First-principles data

a-SiO2 surface at a coverage of 4.1 OH/nm², band of the Si-O stretch of OH bonded to Si (2 modes per cell) at the reacting site before the step O-H* + (O)2Hf(NEtMe)2* → (O)3Hf(NEtMe)* + HNEtMe (earlier: Hf(NEtMe)4 binds at O-H and loses NEtMe as HNEtMe, then the grafted group loses NEtMe as HNEtMe to another O-H), lateral cell size 1.5 nm²
functional: r²SCAN+rVV10
remark: such values missed their lab check in r2SCAN+rVV10; one small patch, and a learned potential made the glass
harmonic wave number of the lowest-energy mode in the band: 985 cm-1
ν̃_harm of the band's highest-wavenumber component: 999 cm-1
harmonic wavenumber ν̃ probed by a surface-normal electric field: 999 cm-1
infrared absorption wavenumber (harmonic approx., in-plane field): 989 cm-1